formula  space group  system  functional  remark  surface energy [J/m^2]
NbPt4Pd2  C2/m  (100) surface, 8.7 Å film  GGA-PBEsol  -  2.24
Hf5N4  I4/m  (101) surface, 11.5 Å film  r²SCAN  -  2.38
Sc<sub>2</sub>TeS  P6<sub>3</sub>/mmc  (11-20) slab, film thickness 5.7 Å  r2SCAN+SOC  doubtful: it includes the strain energy of another functional's geometry  0.89
W<sub>2</sub>MoCo<sub>3</sub> intermetallic  Pmm2  (110) slab, film thickness 4.3 Å  PET-OMat-S (machine-learned potential)  doubtful  2.35
Au2Zn3  P-3m1  (10-10) surface, 11.1 Å film  GGA-PBEsol  -  1.25
Ca2AlGeAs  P21/m  (010) surface, 8.5 Å film  GGA-PBEsol  -  0.90
Ti4CuZn  P4/mmm  (110) surface, 4.1 Å film  r²SCAN  -  2.00
Ti2NbGe6  C222  (001) surface, 6.7 Å film  HSE  doubtful: it includes the strain energy of another functional's geometry  1.82
Ni<sub>3</sub>InAl<sub>2</sub> intermetallic  P4/mmm  (110) slab, film thickness 4.1 Å  GAM  doubtful: it includes the strain energy of another functional's geometry  1.78
AlB2-type BaGa<sub>2</sub>  -  (11-20) slab, film thickness 8.7 Å  TM  doubtful: it includes the strain energy of another functional's geometry  0.93
BaLa2Zn3  P4/mmm  (110) surface, 10.7 Å film  optB88-vdW  doubtful: it includes the strain energy of another functional's geometry  0.99
Au<sub>3</sub>InSb<sub>2</sub> (gold indium antimonide)  I4/mmm  (110) slab, film thickness 11.2 Å  GGA-PBEsol  -  0.50
antifluorite Li<sub>2</sub>O  -  (311) slab, film thickness 9.7 Å  r²SCAN  -  1.68
Sc2SbSe  Pnma  (100) surface, 13.5 Å film  GGA-PBEsol  -  1.30
ZnIn8  I4/mmm  (110) surface, 14.0 Å film  r²SCAN  doubtful: it includes the strain energy of another functional's geometry  0.29
SrPt<sub>2</sub>CuGa intermetallic  I-4m2  (100) slab, film thickness 4.2 Å  GGA-PBEsol  -  1.14
In<sub>2</sub>Al<sub>3</sub>P<sub>5</sub> (indium aluminum phosphide)  R3m  (11-20) slab, film thickness 6.0 Å  r²SCAN  doubtful: it includes the strain energy of another functional's geometry  0.91
CaZrIr<sub>2</sub> intermetallic  P4/mmm  (110) slab, film thickness 6.8 Å  HSE  doubtful: it includes the strain energy of another functional's geometry  1.70
Au<sub>3</sub>Ag<sub>2</sub>In<sub>2</sub> intermetallic  P-1  (001) slab, film thickness 19.8 Å  GGA-PBEsol  -  0.90
CaZrP<sub>2</sub> (calcium zirconium phosphide)  R3m  (11-20) slab, film thickness 9.4 Å  PET-OMAD-S (machine-learned potential)  -  1.17
LiMgPtSb (lithium magnesium platinum antimonide)  F-43m  (110) slab, film thickness 9.1 Å  HSE  doubtful: it includes the strain energy of another functional's geometry  0.51
Ti<sub>2</sub>Ag<sub>5</sub> intermetallic  I4/mmm  (110) slab, film thickness 8.2 Å  r²SCAN  -  1.45
Hf<sub>3</sub>Ru<sub>2</sub>Ni intermetallic  P4/mmm  (110) slab, film thickness 9.0 Å  HSE  doubtful: it includes the strain energy of another functional's geometry  2.12
δ-Pd2Al3  P-3m1  (10-10) surface, 7.3 Å film  GGA-PBEsol  -  1.96
Sr2Sb  I4/mmm  (100) surface, 9.9 Å film  LDA  doubtful: it includes the strain energy of another functional's geometry  0.54
La<sub>2</sub>RuFeSi<sub>4</sub> (lanthanum ruthenium iron silicide)  Amm2  (010) slab, film thickness 10.5 Å  HSE  doubtful: it includes the strain energy of another functional's geometry  1.34
Pb<sub>3</sub>Zn<sub>2</sub>S<sub>5</sub> (lead zinc sulfide)  C2/m  (010) slab, film thickness 6.1 Å  GGA-PBEsol  -  0.44
Hf<sub>3</sub>CoGe<sub>2</sub> (hafnium cobalt germanide)  Pnma  (100) slab, film thickness 5.3 Å  r²SCAN  -  1.91
GaGe2Sb  I-42d  (110) surface, 8.4 Å film  LDA  doubtful: it includes the strain energy of another functional's geometry  0.87
ZrTi<sub>2</sub>Nb<sub>6</sub> intermetallic  C2/m  (010) slab, film thickness 9.2 Å  r2SCAN+SOC  doubtful: it includes the strain energy of another functional's geometry  1.99
Pb2Sn2HgS5  Cm  (010) surface, 6.2 Å film  GGA-PBEsol  -  0.40
Zr<sub>3</sub>IrGa<sub>5</sub> intermetallic  P-62m  (10-10) slab, film thickness 11.5 Å  BEEF-vdW  doubtful: it includes the strain energy of another functional's geometry  1.40